beta-Mn₃Al₉Si by r²SCAN => mean Bader charge (Mn) -2.20 e, mean Bader charge (Al) 0.89 e, mean Bader charge (Si) -1.37 e
InAs₃O₉ (Cc, No. 9) by r²SCAN => formation energy -1.37 eV/atom